DFT results

Within HISS, NbSiTi [I4mm, no. 107] is found to have an electronic DOS in a window of about ±0.2 eV centered on the Fermi energy of 0.710 states/eV per atom and a mean Fermi velocity ⟨vF⟩ of 3.108 10⁵ m/s.